Simulation summary

| formula | space group | method | mean atomic volume [A^3/atom] |
|---|---|---|---|
| tetragonal ordered CaSe0.25Te0.75 | P-4m2 | MACE-MPA-0 (machine-learned potential) | 38 |